Calculated properties

The (100) surface of PdSeS (space group Pca21) (11.6 Å film) was studied in PBEsol, where its work function equals 4.71 eV.
Within r²SCAN+rVV10, CuCdHf2O6 (space group R3) is found to have a maximum local spin moment of 0.675 Bohr magnetons.
Within LDA, AlCu (space group C2/m) (remark: doubtful: it includes the strain energy of another functional's geometry) is found to have a formation enthalpy of -0.14 eV atom⁻¹. Experimentally, AlCu (η2, C2/m) has a formation enthalpy of -39.9 kJ/mol, or -0.207 eV/atom.
A neutral N vacancy (site 8 of 16) in Si2GeN4 (space group P1) (28-atom cell) was studied in PBE+D3(BJ), where its net spin magnetic moment per cell equals 1 Bohr magnetons and its maximum local spin moment equals 0.068 Bohr magnetons.